With rev-vdW-DF2//r²SCAN+rVV10, we obtain for (cyclopentadienyl)tris(dimethylamido)hafnium adsorbed on 2×1 reconstruction of the Si0.5Ge0.5 (100) surface terminated with one hydrogen per dimerized atom (1.22 nm² cell) (remark: not checked against measurements; one random arrangement of the alloy) an adsorption energy of the intact molecule, negative when bound of -0.62 eV. Calculations on the reaction HfCl4 → HfCl3* + Cl* at a full inhibitor layer of (dimethylamino)trimethylsilane (bound by SiMe3(NMe2) → SiC3H9* + C2H6N*; 1.1 per nm²), less one molecule per cell, on Ru(0001) with a (2×2) overlayer of 0.25 ML O in hcp hollow sites (1.76 nm² cell, gas at 10 Pa) with transition-state theory on optB88-vdW//r²SCAN+rVV10 (remark: not checked against measurements; the product can fall back, so it assumes a further step that takes 1 s; with estimated vibrations) yield a log10 of the net rate per site in s⁻¹ at 150 °C, ignoring competing reactions of -3.3, a log10 of the net rate per site in s⁻¹ at 250 °C, ignoring competing reactions of -2.6 and a log10 of the net rate per site in s⁻¹ at 350 °C, ignoring competing reactions of -2.1. With rev-vdW-DF2//r²SCAN+rVV10, we obtain for the reaction O-H* + NiCp2 → O-Ni(C5H5)* + CpH (NiCp2 = bis(cyclopentadienyl)nickel) on amorphous SiO2 with 4.1×10¹⁴ OH/cm² (1.45 nm² cell) (remark: not checked against measurements; its electronic state is in doubt; one patch of a glass that a learned potential made; the reference surface relaxed to a lower form; the slab has a lower form) a reaction energy with the products still adsorbed, referenced to the separated reactants of -0.32 eV and a by-product desorption energy of 0.71 eV. With transition-state theory on rev-vdW-DF2//r²SCAN+rVV10, we obtain for the reaction Ru(chd)(CO)2* + H2 → Ru(chd)(CO)(H2)* + CO on amorphous HfO2 with 6.7 OH per nm², carrying the product of Ru(chd)(CO)3 → Ru(chd)(CO)2* + CO (1.19 nm² cell, gas at 10 Pa) (remark: not checked against measurements; one patch of a glass that a learned potential made; with estimated vibrations) a log10 of the net rate per site in s⁻¹ at 150 °C, ignoring competing reactions of -14.5, a log10 of the net rate per site in s⁻¹ at 250 °C, ignoring competing reactions of -11.1, a log10 of the net rate per site in s⁻¹ at 350 °C, ignoring competing reactions of -8.8 and a log10 of the net rate per site in s⁻¹ at 450 °C, ignoring competing reactions of -7.1. With r²SCAN+rVV10, we obtain for methoxo(methyl)bis(methylcyclopentadienyl)hafnium adsorbed on Si(100)-(2×1), with one Cl on each dimer atom (1.18 nm² cell) (remark: not checked against measurements) an adsorption energy of the intact molecule, negative when bound of -0.63 eV. Calculations on the reaction Ru(tmm)(CO)3 → Ru(CO)3* + tmm* (Ru(tmm)(CO)3 = tricarbonyl(trimethylenemethane)ruthenium) on Mo(110), with half a layer of O in threefold hollows (2×1) (1.12 nm² cell) with RPBE//r²SCAN+rVV10 (remark: not checked against measurements) yield a reaction energy from the separated reactants to the adsorbed products, with the surface annealed of 1.48 eV. Calculations on H2 adsorbed on amorphous WO3 with 4.1 OH per nm² (a model of tungsten's native oxide), carrying the product of O-H* + Mo(MeCp)(CO)2(NO) → O-Mo(CO)2(NO)* + MeCpH (1.46 nm² cell, gas at 10 Pa) with transition-state theory on rev-vdW-DF2//r²SCAN+rVV10 (remark: not checked against measurements; includes a rearrangement of the surface; one patch of a glass that a learned potential made; the precursor's own reaction is doubtful) yield a lg θeq for molecular adsorption at 250 °C, with no reactions considered of -7.1. With optB88-vdW//r²SCAN+rVV10, we obtain for bis(cyclopentadienyl)ruthenium adsorbed on amorphous Si3N4 with 4.3 F and 4.3 NH per nm² (1.16 nm² cell) (remark: not checked against measurements; one patch of a glass that a learned potential made; the slab has a lower form) an adsorption energy of the intact molecule, negative when bound of -0.78 eV. Calculations on MoCl5 adsorbed on a full inhibitor layer of 1,2-ethanedithiol (bound by ethanedithiol → C2H5S2* + ½ H2; 3.4 per nm²) on clean (100) surface of TiN (1.78 nm² cell) with r²SCAN+rVV10 (remark: not checked against measurements; it binds more strongly between the inhibitors; its electronic state is in doubt; the adsorbed precursor is ionized, so this holds only at about one per cell; the reference layer relaxed to a lower form) yield an adsorption energy of the intact molecule, negative when bound of -1.98 eV. With RPBE//r²SCAN+rVV10, we obtain for a full inhibitor layer of bis(dimethylamino)dimethylsilane (bound by SiMe2(NMe2)2 → SiC4H12N* + C2H6N*) on bare TaN(100), cubic phase, distorted (1.54 nm² cell, 1.3 molecules per nm²) (remark: r2SCAN+rVV10 missed its lab check on layers' densities and losses; its electronic state is in doubt) an average ΔE of reaction per molecule of 0.23 eV. With rev-vdW-DF2//r²SCAN+rVV10, we obtain for the reaction Hf(NMe2)4 → Hf(NMe2)3* + NMe2* (Hf(NMe2)4 = tetrakis(dimethylamido)hafnium) at a full inhibitor layer of pinacolborane (bound by HBpin → BC6H12O2* + ½ H2; 2.7 per nm²) on bare W(110) (1.48 nm² cell) (remark: not checked against measurements; from a constrained structure, not a true saddle; the inhibitors move aside, over an unknown barrier) an energy of the transition state with respect to the separated reactants of 4.31 eV, an Ea from the adsorbed state of 4.98 eV and a shift of the transition-state energy by the inhibitor, inhibited less uninhibited surface, each at its best site of 7.31 eV. With r²SCAN+rVV10, we obtain for the reaction Si2H6 → SiH3* + SiH3* on buckled-dimer p(2×2) phase of the clean (100) face of germanium (1.28 nm² cell) (remark: this method missed its lab check on barriers; a higher saddle may lie on the way; a lower path may exist; an unconfirmed saddle) an Ea from the adsorbed state of 0.79 eV and an energy of the transition state with respect to the separated reactants of 0.23 eV. With transition-state theory on r²SCAN+rVV10, we obtain for the reaction [C2H5O]* + Hf(NMe2)4 → NMe2* + [C2H5O]Hf(NMe2)3 (Hf(NMe2)4 = tetrakis(dimethylamido)hafnium) at a full inhibitor layer of ethanol (bound by EtOH → C2H5O* + H*; 5.1 per nm²), less one molecule per cell, on bare C54-TiSi2(001) slab (1.57 nm² cell, gas at 10 Pa) (remark: not checked against measurements; a lower path may exist; from a constrained structure, not a true saddle; other bonds change too; the slab has a lower form; with estimated vibrations) a log10 of the net rate per site in s⁻¹ at 150 °C, ignoring competing reactions of -18.9, a log10 of the net rate per site in s⁻¹ at 250 °C, ignoring competing reactions of -16.6 and a log10 of the net rate per site in s⁻¹ at 350 °C, ignoring competing reactions of -15.1. With r²SCAN+rVV10, we obtain for tricarbonyl(trimethylenemethane)ruthenium adsorbed on a full inhibitor layer of (dimethylamino)trimethylsilane (bound by SiMe3(NMe2) → SiC4H12N* + CH3*; 1.1 per nm²) on bare W-terminated WC(0001) (0.88 nm² cell) a nearest-neighbor distance from the molecule's C to surface W of 2.12 angstrom, an elevation of the precursor's Ru above the highest non-hydrogen atom of the undisturbed layer of -1.0 angstrom and a net molecular charge in the adsorbed state (Bader partitioning) of -2.96 e. Calculations on the reaction O-H* + Ru(tmm)(CO)3 → O-Ru(CO)3(tmm·H)* (Ru(tmm)(CO)3 = tricarbonyl(trimethylenemethane)ruthenium) at a full inhibitor layer of butylphosphonic acid (bound by BuPO3H2 → PC4H10O3* + H*; 2.8 per nm²) on OH-terminated wz-CoO(0001), 5.7 bridge-bonded OH per nm², a model for cobalt's native oxide (1.40 nm² cell) with r²SCAN+rVV10 (remark: not checked against measurements; a product has no bond to the surface, and might desorb; a surface atom is drawn up, over an unknown barrier; other bonds change too) yield a reaction energy with the products still adsorbed, referenced to the separated reactants of -0.25 eV. With transition-state theory on r²SCAN+rVV10, we obtain for tetrakis(dimethylamido)hafnium adsorbed on a full inhibitor layer of 3-hexyne (bound by hexyne → C6H10*; 0.6 per nm²) on amorphous RuO2 film on Ru(0001) bearing 3.8 OH/nm² (model of the native oxide on Ru) (1.57 nm² cell) (remark: not checked against measurements; one patch of a glass that a learned potential made; with estimated vibrations) an activation energy for molecular desorption from the Arrhenius equation at 250 °C of 3.14 eV, a log10 of the desorption prefactor of the molecularly adsorbed species in s⁻¹ at 250 °C of 22.2, a log10 k_des (k_des in s⁻¹) for desorption of the intact molecule at 150 °C of -15.2, a log10 k_des (k_des in s⁻¹) for desorption of the intact molecule at 250 °C of -8.0 and a log10 k_des (k_des in s⁻¹) for desorption of the intact molecule at 350 °C of -3.2.